Relaxed structures from a DFT study of CH2CH2OH adsorbed on Rh(111) precovered with 3.0 PF3 per nm²

They can include metastable forms and reference structures, such as a clean host or a free molecule. Learned potentials proposed many of the starting structures, and made any amorphous part.

A slab (C2F9H5OP3Rh64), relaxed in rev-vdW-DF2 with the first 32 atoms held:
84
Lattice="10.7803 0 0 -5.3901 9.336 0 0 0 22.5" pbc="T T F"
Rh 0 1.556 6
Rh 2.695 1.556 6
Rh 5.39 1.556 6
Rh 8.085 1.556 6
Rh -1.347 3.89 6
Rh 1.347 3.89 6
Rh 4.043 3.89 6
Rh 6.738 3.89 6
Rh -2.695 6.224 6
Rh 0 6.224 6
Rh 2.695 6.224 6
Rh 5.39 6.224 6
Rh -4.043 8.558 6
Rh -1.348 8.558 6
Rh 1.348 8.558 6
Rh 4.043 8.558 6
Rh 1.347 0.778 8.2
Rh 4.043 0.778 8.2
Rh 6.738 0.778 8.2
Rh 9.433 0.778 8.2
Rh 0 3.112 8.2
Rh 2.695 3.112 8.2
Rh 5.39 3.112 8.2
Rh 8.085 3.112 8.2
Rh -1.347 5.446 8.2
Rh 1.347 5.446 8.2
Rh 4.043 5.446 8.2
Rh 6.738 5.446 8.2
Rh -2.695 7.78 8.2
Rh 0 7.78 8.2
Rh 2.695 7.78 8.2
Rh 5.39 7.78 8.2
Rh 0.002 -0.001 10.37
Rh 2.683 0.002 10.412
Rh 5.38 0.002 10.355
Rh 8.08 0.004 10.371
Rh 1.343 2.335 10.38
Rh 4.042 2.332 10.369
Rh 6.735 2.333 10.382
Rh 9.427 2.334 10.377
Rh -2.698 4.673 10.357
Rh -0.003 4.673 10.378
Rh 2.691 4.67 10.354
Rh 5.388 4.669 10.37
Rh -4.045 7.007 10.385
Rh -1.351 7.008 10.386
Rh 1.339 7.006 10.375
Rh 4.04 7.005 10.371
Rh -0.015 1.575 12.52
Rh 5.382 1.56 12.527
Rh -1.364 3.898 12.52
Rh 1.341 3.898 12.525
Rh 4.038 3.912 12.511
Rh 6.726 3.906 12.524
Rh -2.709 6.215 12.524
Rh 2.695 6.226 12.515
Rh -1.344 8.566 12.529
Rh 1.331 8.568 12.52
Rh 4.017 8.555 12.509
Rh 5.372 6.215 12.629
Rh -4.064 8.559 12.587
Rh 2.694 1.574 12.711
Rh 8.073 1.561 12.715
Rh -0.004 6.228 12.711
C 5.282 6.28 14.723
P 8.107 1.482 14.839
P 2.818 1.788 14.833
P 0.116 6.209 14.838
O -4.277 8.436 14.797
H 4.296 6.687 15.009
H -5.099 8.922 15.02
H 5.336 5.238 15.081
H -3.392 6.631 15.139
C 6.402 7.081 15.335
F 3.513 3.061 15.479
F 9.241 0.64 15.597
F 6.884 0.882 15.642
F -0.047 4.849 15.629
F 1.433 6.702 15.569
F 3.575 0.704 15.693
F 1.488 1.85 15.692
F 8.272 2.804 15.688
F -0.908 7.059 15.695
H 6.281 7.184 16.431

A slab (C2F9H5OP3Rh64), relaxed in rev-vdW-DF2 with the first 32 atoms held:
84
Lattice="10.7803 0 0 -5.3901 9.336 0 0 0 22.5" pbc="T T F"
Rh 0 1.556 6
Rh 2.695 1.556 6
Rh 5.39 1.556 6
Rh 8.085 1.556 6
Rh -1.347 3.89 6
Rh 1.347 3.89 6
Rh 4.043 3.89 6
Rh 6.738 3.89 6
Rh -2.695 6.224 6
Rh 0 6.224 6
Rh 2.695 6.224 6
Rh 5.39 6.224 6
Rh -4.043 8.558 6
Rh -1.348 8.558 6
Rh 1.348 8.558 6
Rh 4.043 8.558 6
Rh 1.347 0.778 8.2
Rh 4.043 0.778 8.2
Rh 6.738 0.778 8.2
Rh 9.433 0.778 8.2
Rh 0 3.112 8.2
Rh 2.695 3.112 8.2
Rh 5.39 3.112 8.2
Rh 8.085 3.112 8.2
Rh -1.347 5.446 8.2
Rh 1.347 5.446 8.2
Rh 4.043 5.446 8.2
Rh 6.738 5.446 8.2
Rh -2.695 7.78 8.2
Rh 0 7.78 8.2
Rh 2.695 7.78 8.2
Rh 5.39 7.78 8.2
Rh 0.002 -0.001 10.37
Rh 2.683 0.002 10.412
Rh 5.38 0.002 10.355
Rh 8.08 0.004 10.371
Rh 1.343 2.334 10.38
Rh 4.042 2.332 10.369
Rh 6.735 2.332 10.382
Rh 9.427 2.334 10.377
Rh -2.698 4.672 10.357
Rh -0.003 4.673 10.378
Rh 2.691 4.67 10.354
Rh 5.388 4.668 10.369
Rh -4.045 7.007 10.385
Rh -1.351 7.008 10.386
Rh 1.339 7.006 10.374
Rh 4.04 7.005 10.371
Rh -0.015 1.575 12.52
Rh 5.382 1.56 12.527
Rh -1.363 3.898 12.52
Rh 1.342 3.897 12.525
Rh 4.038 3.911 12.511
Rh 6.726 3.905 12.524
Rh -2.709 6.215 12.523
Rh 2.695 6.226 12.515
Rh -1.344 8.566 12.529
Rh 1.331 8.569 12.52
Rh 4.017 8.555 12.508
Rh 5.372 6.215 12.628
Rh -4.064 8.558 12.587
Rh 2.694 1.573 12.711
Rh 8.074 1.561 12.715
Rh -0.003 6.228 12.711
C 5.279 6.279 14.723
P 8.114 1.487 14.839
P 2.82 1.781 14.833
P 0.126 6.208 14.838
O -4.28 8.435 14.797
H 4.292 6.687 15.008
H -5.102 8.921 15.019
H 5.332 5.237 15.08
H -3.396 6.63 15.139
C 6.399 7.08 15.335
F 3.517 3.051 15.482
F 9.227 0.614 15.594
F 6.878 0.927 15.649
F 0.029 4.841 15.625
F 1.422 6.761 15.565
F 3.574 0.693 15.69
F 1.49 1.844 15.694
F 8.324 2.807 15.683
F -0.932 7.009 15.702
H 6.277 7.183 16.431

A slab (C2F9H5OP3Rh64), relaxed in rev-vdW-DF2 with the first 32 atoms held:
84
Lattice="10.7803 0 0 -5.3901 9.336 0 0 0 22.5" pbc="T T F"
Rh 0 1.556 6
Rh 2.695 1.556 6
Rh 5.39 1.556 6
Rh 8.085 1.556 6
Rh -1.347 3.89 6
Rh 1.347 3.89 6
Rh 4.043 3.89 6
Rh 6.738 3.89 6
Rh -2.695 6.224 6
Rh 0 6.224 6
Rh 2.695 6.224 6
Rh 5.39 6.224 6
Rh -4.043 8.558 6
Rh -1.348 8.558 6
Rh 1.348 8.558 6
Rh 4.043 8.558 6
Rh 1.347 0.778 8.2
Rh 4.043 0.778 8.2
Rh 6.738 0.778 8.2
Rh 9.433 0.778 8.2
Rh 0 3.112 8.2
Rh 2.695 3.112 8.2
Rh 5.39 3.112 8.2
Rh 8.085 3.112 8.2
Rh -1.347 5.446 8.2
Rh 1.347 5.446 8.2
Rh 4.043 5.446 8.2
Rh 6.738 5.446 8.2
Rh -2.695 7.78 8.2
Rh 0 7.78 8.2
Rh 2.695 7.78 8.2
Rh 5.39 7.78 8.2
Rh 0.002 -0.001 10.37
Rh 2.683 0.001 10.412
Rh 5.38 0.002 10.355
Rh 8.08 0.005 10.371
Rh 1.343 2.334 10.38
Rh 4.042 2.332 10.369
Rh 6.735 2.332 10.382
Rh 9.427 2.334 10.377
Rh -2.698 4.672 10.357
Rh -0.003 4.673 10.378
Rh 2.691 4.67 10.354
Rh 5.388 4.668 10.369
Rh -4.046 7.007 10.385
Rh -1.351 7.008 10.386
Rh 1.339 7.006 10.374
Rh 4.04 7.005 10.37
Rh -0.015 1.575 12.52
Rh 5.382 1.56 12.527
Rh -1.363 3.898 12.52
Rh 1.341 3.897 12.524
Rh 4.037 3.91 12.511
Rh 6.725 3.906 12.524
Rh -2.71 6.215 12.523
Rh 2.694 6.226 12.515
Rh -1.344 8.566 12.53
Rh 1.331 8.569 12.52
Rh 4.016 8.555 12.508
Rh 5.37 6.214 12.628
Rh -4.064 8.557 12.587
Rh 2.694 1.573 12.711
Rh 8.074 1.561 12.715
Rh -0.003 6.229 12.712
C 5.269 6.279 14.721
P 8.121 1.496 14.838
P 2.819 1.777 14.834
P 0.135 6.213 14.838
O -4.286 8.433 14.797
H 4.283 6.688 15.004
H -5.106 8.921 15.018
H 5.32 5.237 15.079
H -3.406 6.626 15.145
C 6.389 7.078 15.337
F 3.516 3.045 15.485
F 9.204 0.587 15.593
F 0.12 4.841 15.623
F 1.399 6.838 15.561
F 3.574 0.686 15.689
F 6.869 0.986 15.657
F 1.49 1.837 15.694
F 8.383 2.812 15.676
F -0.964 6.95 15.708
H 6.264 7.183 16.431

A slab (C2F9H5OP3Rh64), relaxed in rev-vdW-DF2 with the first 32 atoms held:
84
Lattice="10.7803 0 0 -5.3901 9.336 0 0 0 22.5" pbc="T T F"
Rh 0 1.556 6
Rh 2.695 1.556 6
Rh 5.39 1.556 6
Rh 8.085 1.556 6
Rh -1.347 3.89 6
Rh 1.347 3.89 6
Rh 4.043 3.89 6
Rh 6.738 3.89 6
Rh -2.695 6.224 6
Rh 0 6.224 6
Rh 2.695 6.224 6
Rh 5.39 6.224 6
Rh -4.043 8.558 6
Rh -1.348 8.558 6
Rh 1.348 8.558 6
Rh 4.043 8.558 6
Rh 1.347 0.778 8.2
Rh 4.043 0.778 8.2
Rh 6.738 0.778 8.2
Rh 9.433 0.778 8.2
Rh 0 3.112 8.2
Rh 2.695 3.112 8.2
Rh 5.39 3.112 8.2
Rh 8.085 3.112 8.2
Rh -1.347 5.446 8.2
Rh 1.347 5.446 8.2
Rh 4.043 5.446 8.2
Rh 6.738 5.446 8.2
Rh -2.695 7.78 8.2
Rh 0 7.78 8.2
Rh 2.695 7.78 8.2
Rh 5.39 7.78 8.2
Rh 2.681 0.001 10.372
Rh 5.381 0.004 10.363
Rh 8.09 0.006 10.354
Rh -1.352 2.344 10.376
Rh 1.352 2.344 10.359
Rh 4.04 2.334 10.389
Rh 6.725 2.332 10.365
Rh -0.007 4.666 10.374
Rh 2.69 4.686 10.414
Rh 5.377 4.669 10.382
Rh 8.08 4.665 10.376
Rh -1.349 7.005 10.355
Rh 1.339 7.003 10.367
Rh 4.031 6.998 10.375
Rh 6.73 7.007 10.377
Rh 5.387 9.334 10.376
Rh -0.004 1.564 12.521
Rh 2.68 1.56 12.518
Rh 8.08 1.554 12.514
Rh 1.341 3.884 12.521
Rh 6.73 3.898 12.518
Rh -2.699 6.231 12.523
Rh -0.032 6.24 12.519
Rh 5.391 6.221 12.521
Rh -1.344 8.562 12.512
Rh 1.331 8.58 12.516
Rh 4.033 8.583 12.513
Rh 5.41 1.541 12.629
Rh 4.047 3.879 12.591
Rh -1.35 3.896 12.71
Rh 2.676 6.251 12.733
Rh -4.047 8.561 12.707
C 5.453 1.572 14.726
O 4.037 3.518 14.748
P -1.327 3.885 14.839
P 2.402 6.787 14.779
P -4.083 8.546 14.836
H 6.425 1.169 15.049
H 6.111 3.62 15.049
H 4.655 0.892 15.063
H 3.809 4.342 15.228
C 5.262 2.95 15.294
F 2.948 8.131 15.424
F 0.978 6.81 15.475
F 0.523 0.332 15.629
F 8.736 2.712 15.63
F 0.047 3.836 15.623
F -1.976 5.081 15.648
F 6.092 7.301 15.609
F -2.729 8.64 15.652
F 3.087 5.832 15.896
H 5.143 2.923 16.394

A slab (C2F9H5OP3Rh64), relaxed in rev-vdW-DF2 with the first 32 atoms held:
84
Lattice="10.7803 0 0 -5.3901 9.336 0 0 0 22.5" pbc="T T F"
Rh 0 1.556 6
Rh 2.695 1.556 6
Rh 5.39 1.556 6
Rh 8.085 1.556 6
Rh -1.347 3.89 6
Rh 1.347 3.89 6
Rh 4.043 3.89 6
Rh 6.738 3.89 6
Rh -2.695 6.224 6
Rh 0 6.224 6
Rh 2.695 6.224 6
Rh 5.39 6.224 6
Rh -4.043 8.558 6
Rh -1.348 8.558 6
Rh 1.348 8.558 6
Rh 4.043 8.558 6
Rh 1.347 0.778 8.2
Rh 4.043 0.778 8.2
Rh 6.738 0.778 8.2
Rh 9.433 0.778 8.2
Rh 0 3.112 8.2
Rh 2.695 3.112 8.2
Rh 5.39 3.112 8.2
Rh 8.085 3.112 8.2
Rh -1.347 5.446 8.2
Rh 1.347 5.446 8.2
Rh 4.043 5.446 8.2
Rh 6.738 5.446 8.2
Rh -2.695 7.78 8.2
Rh 0 7.78 8.2
Rh 2.695 7.78 8.2
Rh 5.39 7.78 8.2
Rh 5.389 0.004 10.377
Rh 10.774 0.001 10.387
Rh 1.349 2.337 10.362
Rh 4.043 2.338 10.375
Rh 6.732 2.333 10.377
Rh 9.429 2.336 10.371
Rh -0.005 4.671 10.351
Rh 2.695 4.668 10.366
Rh 5.385 4.675 10.355
Rh 8.077 4.675 10.376
Rh -1.352 7.001 10.376
Rh 1.344 7.006 10.381
Rh 4.028 7.005 10.418
Rh 6.727 7.004 10.381
Rh -2.7 9.334 10.354
Rh 2.7 9.331 10.378
Rh 2.677 1.556 12.514
Rh 8.078 1.578 12.518
Rh -1.351 3.89 12.515
Rh 1.327 3.88 12.509
Rh 4.04 3.89 12.525
Rh 6.722 3.9 12.521
Rh -0.015 6.229 12.521
Rh 5.382 6.218 12.528
Rh -4.04 8.572 12.523
Rh -1.36 8.567 12.518
Rh 1.329 8.559 12.525
Rh 0.007 1.58 12.619
Rh 4.035 8.585 12.595
Rh 5.379 1.562 12.71
Rh -2.702 6.227 12.707
Rh 2.678 6.209 12.728
C 0.023 1.587 14.713
P 5.346 1.558 14.837
P 2.454 5.767 14.798
P -2.697 6.217 14.838
O 4.211 8.838 14.781
H 0.968 1.119 15.038
H 8.668 1.372 15.015
H 0.015 2.637 15.045
H 3.492 8.343 15.226
C 9.62 0.867 15.287
F 1.196 5.036 15.431
F 6.069 0.389 15.633
F 3.974 1.507 15.623
F 5.992 2.758 15.642
F 3.557 4.94 15.577
F -2.153 4.952 15.619
F 6.727 6.376 15.635
F -1.871 7.309 15.632
F 2.418 7.005 15.838
H 9.675 0.799 16.391
